First-principles data

compound & space group & case & theory & remark & result \\
\hline
F-43m InAs containing 6.6×10²⁰ cm⁻³ of C_As defects (3.7% of As sites) & - & periodic array of neutral dopants, at the undoped r2SCAN+rVV10 lattice, no spin-orbit coupling & r²SCAN & the same calculation in HSE06 missed its lab check & increase in the optical gap ΔEg,opt 0.305 eV; hole Drude effective mass 0.494 m0; ħω_p 1.36 eV \\
bare Mo(110) & - & reaction Hthd → C11H19O2* + H* (by C-H scission; Hthd = 2,2,6,6-tetramethyl-3,5-heptanedione (enol)), 1.54 nm² cell & rev-vdW-DF2//r²SCAN+rVV10 & r2SCAN+rVV10 missed its lab check on barriers & ΔE‡ (from the adsorbed state) 0.68 eV; energy of the transition state with respect to the separated reactants -2.01 eV \\
β-Ga₂O₃ & - & gallium self-interstitial, charge +2, spin 1/2, about Cs symmetry & DD-PBE0 on HSE06 geometries & this charge is never the stable one & total spin-up minus spin-down population of the Ga atoms 0.51 electrons; total spin-up minus spin-down population of the O atoms 0.49 electrons \\
gas-phase reaction ZnCl2(OMe2) → ZnCl2 + Me2O & - & - & a collision-limit estimate on CCSD(T)//PBE0-D3(BJ) & not checked against measurements & log10 of the upper limit to the high-pressure-limit rate constant (s⁻¹) at 200 °C 8.2; log10 of the upper limit to the high-pressure-limit rate constant (s⁻¹) at 300 °C 9.7; log10 of the upper limit to the high-pressure-limit rate constant (s⁻¹) at 400 °C 10.8 \\
reaction Sb(CF₃)₃(g) + e⁻ → Sb(CF₃)₂⁻(g) + CF₃(g) & - & - & ωB97M-V//ωB97X-D3(BJ) & not checked against measurements & thermochemical onset at 0 K -0.11 eV \\
(3-aminopropyl)triethoxysilane adsorbed on TiN(111), with a full layer of O in the places of the next N & - & coverage 0.68 per nm², intact & rev-vdW-DF2 & not checked against measurements; an idealized termination; a bond of the surface opens & adsorbate binding energy Eb (more negative = stronger binding) -1.73 eV \\
amorphous InGaZnO_x (In/Ga/Zn molar ratio 2/1/2) & - & O atom (bonded to 3 In and 1 Zn; to 2 In and 1 Zn without the defect; 2.45 Å from the defect) at interstitial H (charge -1; as H on metal; nearest metals In at 1.9 Å, In at 2.0 Å, Zn at 3.1 Å, Zn at 3.2 Å and In at 3.3 Å) & r²SCAN & not checked against measurements; a learned potential made the glass; the structure isn't a minimum in HSE06; usually not the lowest form at this charge; without the cell's charged background, about 0.2 eV higher per unit of positive charge; with the core hole its sign may differ & ΔEB(O 1s, initial state) with respect to the pristine-film O average -0.56 eV; initial-state contribution to the O 1s binding energy shift, referenced to the same atom with no defect present 0.08 eV \\
Ge-substituted Pca2₁ Hf₀.₅Zr₀.₅O₂, 6.25% of cation sites & - & (001) film at -2% biaxial strain, one quasi-random Hf15Zr15Ge2O64 cell, single domain, axis 1 the long one and 3 along the polarization as counted from fluorite & LDA & not checked against measurements & d33,f (clamped film, out-of-plane) -2.98 pm/V \\
the reaction CH3C(N)NC(CH2)CH2* → CH2C(CH2)N* + CH3CN* on Cu(111) & - & - & harmonic transition-state theory on optB88-vdW//rev-vdW-DF2 & the same calculation in rev-vdW-DF2 missed its lab check on barriers & log10 of the forward rate constant in s⁻¹ at 200 °C 0.6; log10 of the forward rate constant in s⁻¹ at 300 °C 2.9; log10 of the forward rate constant in s⁻¹ at 400 °C 4.5; log10(k_rev/s⁻¹) at 300 °C, per site at unit coverages 9.4 \\
gas-phase electron-impact dissociative ionization e + V(OH)₂ → V(OH)⁺ + OH + 2e & - & - & r²SCAN-D4//ωB97X-D3(BJ) & not checked against measurements & thermochemical onset at 0 K 12.00 eV \\
ZnCl⁺ + F + 2e⁻ channel in electron ionization of gaseous ZnFCl & - & - & PBE0-D3(BJ)//ωB97X-D3(BJ) & not checked against measurements & thermochemical onset at 0 K 13.96 eV \\
clean Ru(0001) surface & - & reaction Hf(OiPr)4 → Hf(OiPr)3* + OiPr* (Hf(OiPr)4 = tetraisopropoxohafnium) at a full inhibitor layer of butanethiol (bound by BuSH → C4H9S* + ½ H2; 5.7 per nm²), 1.57 nm² cell, gas at 10 Pa & transition-state theory on optB88-vdW//r²SCAN+rVV10 & not checked against measurements; a surface atom is drawn up, over an unknown barrier; from a constrained structure, not a true saddle; its electronic state is in doubt; with estimated vibrations & common logarithm of the forward reaction rate coefficient (per second, from the adsorbed state) at 250 °C -65.6 \\
the gas-phase dissociative ionization e⁻ + RuBr(CO)2 → Ru(CO)2 + Br⁺ + 2 e⁻ & - & - & CCSD(T)//ωB97X-D3(BJ) & not checked against measurements & thermochemical onset at 0 K 14.98 eV \\
polar o-phase (Pca21) ZrO₂ (011) film with 12 layers of metal ions and vacuum on both sides & - & polar axis c, with 1 × (OH⁻ added on the positive face and H⁺ added on the negative face) per 38 Å² cell & r²SCAN on r²SCAN+rVV10 geometries & not checked against measurements & surface energy γ (mean of both faces, relative to the crystal and free H2O at 0 K) 1.13 J m⁻²; E − E_ref (ref.: bulk monoclinic P21/c with isolated H₂O at 0 K) 272.4 meV per cation; energy of the uncleaved crystal above the bulk monoclinic phase (space group P21/c) 50.0 meV per cation \\
CH2NH2 adsorbed on Si-terminated PtSi(011) (axes b < a < c) & - & - & rev-vdW-DF2 & - & nearest surface Si distance from adsorbate C 1.96 Å; nearest surface Si distance from adsorbate N 2.07 Å; d(C–H) in the adsorbate 1.10 Å; d(C–N) in the adsorbate 1.52 Å; d(N–H) in the adsorbate 1.03 Å \\
gas-phase dissociation SnCl2(NCMe)⁻ (in loosely held pieces) → SnCl(NCMe) + Cl⁻ & - & NCMe: acetonitrile & ωB97M-V//ωB97X-D3(BJ) & not checked against measurements & energy of dissociation at 0 K 1.99 eV \\
dissociation step *COOH → *CO + *OH on the (111) facet of Pt & - & - & RPBE//rev-vdW-DF2 & not checked against measurements & energy of reaction with all species adsorbed separately 0.21 eV \\
amorphous gallium zinc oxide with an atomic Ga:Zn ratio of 5:1 & - & O atom (neighbours Ga at 1.82 Å (which has 4 O), Ga at 1.84 Å (5 O), Ga at 1.90 Å (4 O); 2.58 Å from the defect) at interstitial H (charge -1; as H on metal; nearest metals Ga at 1.6 Å, Ga at 2.5 Å, Ga at 2.8 Å, Ga at 3.0 Å and Ga at 3.3 Å) & LAK ΔSCF on r²SCAN geometries & not checked against measurements; a learned potential made the glass; usually not the lowest form at this charge; without the cell's charged background, about 0.2 eV higher per unit of positive charge & O 1s core-level shift (CLS) from the mean O binding energy in the pristine film -0.52 eV \\
isolated system of one neutral sulfur atom and one neutral tin atom & - & lowest electronic state found, relative to the separate atoms & scalar-relativistic Hartree-Fock & not checked against measurements & pair interaction energy at an interatomic distance of 0.6 Å 872.9 eV; pair interaction energy at an interatomic distance of 0.7 Å 526.1 eV; pair interaction energy at an interatomic distance of 0.8 Å 317.4 eV; pair interaction energy at an interatomic distance of 0.9 Å 198.1 eV; pair interaction energy at an interatomic distance of 1 Å 128.4 eV; pair interaction energy at an interatomic distance of 1.1 Å 85.55 eV \\
TaSi₂ & P6₂22 & vacancies created by randomly removing Si atoms, 5.8 per 100 lattice sites, or 9% of the Si sites, atoms at rest, averaged over directions & LDA + Kubo-Greenwood on PBEsol geometries & not checked against measurements & ρ0 165 micro-ohm cm; residual electrical resistivity normalized by defect concentration 28 μΩ cm per % of sites \\
H₂ at bare θ-TaN(0001) with Ta termination & - & coverage 1.12 per nm², reacted: split into 2 × H (on Ta), 1 H-H bond opened & r²SCAN+rVV10 & the surface is metastable, as it has a lower form & minimum H-Ta distance between adsorbate H and surface Ta 1.99 Å \\
the gas-phase reaction WCp(CO)2(NO) → WCp(CO)2 + NO & - & - & CCSD(T)//PBE0-D3(BJ) & not checked against measurements; a ground state's spin is unsure & bond dissociation energy at 298 K (as an enthalpy) 406.4 kJ mol⁻¹ \\
reaction Ni(CH3N(CH2)CH2CH(CH3)O)* → Ni* + CH3N(CH2)CH2CH(CH3)O* on Ni-terminated δ-Ni2Si(100) (axes b < a < c) & - & - & optB88-vdW//rev-vdW-DF2 & the same calculation in rev-vdW-DF2 missed its lab check; the barrier may be too low, as DFT didn't follow the whole path; DFT didn't follow the whole path & ETS − EIS, with the adsorbed reactant as initial state 1.02 eV \\
NH₂NH on Cl-precovered Rh(111) (4.0 Cl/nm²) & - & 1.01 nm² cell & rev-vdW-DF2 & - & net QTAIM charge on the adsorbate -0.10 e; change in surface work function after adsorption -0.56 eV; upper end of the adsorbate's harmonic vibrational spectrum 3338 cm-1 \\